First-principles data

HSE06 run on glassy ZrO (atomic ratio Zr:O = 33.3:66.7), gold at an interstitial site, ⟨…⟩ over sites (remark: this method missed its lab check; a learned potential made the glass) finished: vertical level above valence band (charge +3 to +2) = 3.43 eV, vertical level below conduction band (charge +3 to +2) = 1.78 eV, vertical level above valence band (charge +2 to +3) = 0.24 eV, vertical level below conduction band (charge +2 to +3) = 4.97 eV, vertical level above valence band (charge +2 to +1) = 2.83 eV, vertical level below conduction band (charge +2 to +1) = 2.38 eV
HSE06 run on amorphous LaAlO3, H on O's site, mean over sites (remark: this method missed its lab check; a learned potential made the glass; only 3 of 6 sites gave a value) finished: vertical level above valence band (charge 0 to +1) = 3.39 eV, vertical level below conduction band (charge 0 to +1) = 1.88 eV, vertical level above valence band (charge -1 to 0) = 2.73 eV, vertical level below conduction band (charge -1 to 0) = 2.54 eV
HSE06 run on amorphous Ga2O3, Te on Ga's site, mean over sites (remark: this method missed its lab check; a learned potential made the glass) finished: vertical level above valence band (charge +2 to +3) = 0.20 eV, vertical level below conduction band (charge +2 to +3) = 3.55 eV, vertical level above valence band (charge +2 to +1) = 2.85 eV, vertical level below conduction band (charge +2 to +1) = 0.90 eV, vertical level above valence band (charge 0 to +1) = 2.08 eV, vertical level below conduction band (charge 0 to +1) = 1.67 eV
HSE06 run on glassy SiO (atomic ratio Si:O = 33.3:66.7), cobalt substitutional on silicon, ⟨…⟩ over sites (remark: this method missed its lab check; a learned potential made the glass; HSE06 spreads holes too much in silica; only 1 of 6 sites gave a value) finished: vertical level above valence band (charge 0 to +1) = -0.47 eV, vertical level below conduction band (charge 0 to +1) = 7.95 eV